Calculated properties

Hg3Zn2Te5 (I-4m2) (+1.2% uniaxial strain along [001]) was studied in DFT (r2SCAN), where its mean strain normal to the load axis equals -0.462 %.
HfNb$_3$S$_8$ (C2/m, #12) was studied in r2SCAN+D3(BJ), where its E$_f$ equals -1.38 eV atom⁻¹.